## yttrium nickel telluride (Y2NiTe) in No. 63
r2SCAN results
wavelength of the dip in reflectivity: 440 nm
R at the reflectance dip: 32 %

## strontium indium arsenide (SrIn2As) in No. 38
r²SCAN+rVV10 results
wavelength of the dip in reflectivity: 630 nm
R at the reflectance dip: 51 %